Simulation summary

Task: estimate the r2SCAN molecular dynamics result for the recoil ejection of SiBr from the surface of Si(100)-(2×1):H surface (one H per dimer atom) after substitution of Br for H at 5.1 sites/nm² (individual trajectory after a 17.54 eV surface-normal kick toward the vacuum on SiBr as a whole, linked to the slab by 3 Si–Si bonds, its Si located 2.08 Å below the uppermost atom, 1.18 nm² cell at 0 K).
Answer: ΔE_pot at 76.58 fs 8.44 eV, ΔE_pot at 89.65 fs 9.00 eV and ΔE_pot at 102.85 fs 9.09 eV

Q: What does r2SCAN molecular dynamics give for one impact of a neutral 25 eV Ar atom on initially bare monoclinic HfO2(-111), after adding 10.7 HF per nm² (incident at 90° to the surface plane, undeflected path 1.26 Å from H and 1.79 Å from F, respectively 0.3 and 0.2 Å beneath the highest host atom, depth positive below that atom, target temperature 0 K) (remark: the total energy wasn't well conserved; one trajectory, not a mean)?
A: The ΔE_pot at 206.6 fs is 10.29 eV and the ΔE_pot at 327.4 fs is 10.73 eV.

Q: What does r2SCAN molecular dynamics give for one impact of a neutral 25 eV Ar atom on hydroxylated alpha-Al2O3(0001) (15.3 bridging OH/nm²) (incidence along the normal, b = 1.63 Å to H at height 0.8 Å above the top and b = 1.67 Å to H at height 0.8 Å above the top, aimed 0.1 Å from the highest Al atom, slab at 0 K, depths referenced to the host's highest atom, positive below, negative above) (remark: the total energy wasn't well conserved; one trajectory, not a mean)?
A: The ΔE_pot at 181.5 fs is 6.88 eV.

Q: What does r2SCAN molecular dynamics give for the recoil ejection of Ru from the surface of Ru(0001), with a full layer of H in fcc hollows (kick along the outward normal to Ru, 9 Ru-Ru and 3 Ru-H bonds to the surface, 1.04 Å below the highest atom, 1.01 nm² cell at 0 K, one trajectory at 8.639 eV recoil)?
A: The ΔE_pot at 13.99 fs is 1.01 eV, the ΔE_pot at 27.19 fs is 2.14 eV, the ΔE_pot at 42.59 fs is 3.32 eV, the ΔE_pot at 57.99 fs is 4.31 eV, the ΔE_pot at 77.79 fs is 5.74 eV and the ΔE_pot at 104.19 fs is 7.07 eV.